Simulation summary

At the BEEF-vdW level, BeMgSn₂As₄ (I-42m, no. 121) shows a Hill-averaged shear modulus GH of 29.99 GPa, a Hill-averaged Young's modulus of 75.53 GPa, an elastic stiffness c11 of 83.99 GPa, an elastic stiffness c12 of 37.45 GPa, an elastic stiffness c13 of 39.27 GPa and an elastic stiffness c33 of 71.53 GPa.
According to PET-OMat-S (machine-learned potential), MgSc₃Co₂ (P4/mmm, no. 123) has a Hill-averaged shear modulus GH of 37.08 GPa, a Hill-averaged Young's modulus of 94.73 GPa, an elastic stiffness c11 of 142.9 GPa, an elastic stiffness c12 of 42.86 GPa, an elastic stiffness c13 of 52.00 GPa and an elastic stiffness c33 of 79.65 GPa.
According to MACE-MPA-0 (machine-learned potential), Mg₂ZrS₄ (C2/m, no. 12) has a Hill-averaged shear modulus GH of 21.56 GPa, a Hill-averaged Young's modulus of 54.77 GPa, a maximum zone-centre vibrational frequency of the computational cell of 358.0 cm-1, a Hill-averaged Poisson ratio of 0.270, a longitudinal wave velocity of the polycrystalline aggregate of 5.030 km s⁻¹ and a vt (polycrystal) of 2.822 km s⁻¹.
According to DFT-LDA, CsZnBiBr₆ (P312, no. 149) has a Hill-averaged shear modulus GH of 4.96 GPa, a Hill-averaged Young's modulus of 13.57 GPa, an elastic stiffness c11 of 28.15 GPa, an elastic stiffness c12 of 16.67 GPa and an elastic stiffness c13 of 14.15 GPa.
According to PET-MAD-S 1.6 (machine-learned potential), KAgZrF₆ (P312, no. 149) has a Hill-averaged shear modulus GH of 7.89 GPa, a Hill-averaged Young's modulus of 21.27 GPa, an elastic stiffness c11 of 48.53 GPa, an elastic stiffness c12 of 35.31 GPa, an elastic stiffness c13 of 19.20 GPa and an elastic stiffness c33 of 17.50 GPa.
At the PET-OMAD-S (machine-learned potential) level, K₂Zn₂STe₂ (C2/m, no. 12) shows a Hill-averaged shear modulus GH of 12.24 GPa, a Hill-averaged Young's modulus of 31.69 GPa, a maximum zone-centre vibrational frequency of the computational cell of 353.7 cm-1, a Hill-averaged Poisson ratio of 0.294, a longitudinal wave velocity of the polycrystalline aggregate of 3.217 km s⁻¹ and a vt (polycrystal) of 1.736 km s⁻¹.
At the PET-MAD-S 1.6 (machine-learned potential) level, PdCu₄Sn (F-43m, no. 216) shows a Hill-averaged shear modulus GH of 36.45 GPa, a Hill-averaged Young's modulus of 99.50 GPa, an elastic stiffness c11 of 160.7 GPa, an elastic stiffness c12 of 103.8 GPa, an elastic stiffness c44 of 42.98 GPa and a Hill-averaged Poisson ratio of 0.365.
At the EAM (force field) level, WAg₂Cu (P4/mmm, no. 123) shows a Hill-averaged shear modulus GH of 38.61 GPa, a Hill-averaged Young's modulus of 106.5 GPa, an elastic stiffness c11 of 241.3 GPa, an elastic stiffness c12 of 83.10 GPa, an elastic stiffness c13 of 120.6 GPa and an elastic stiffness c33 of 188.4 GPa.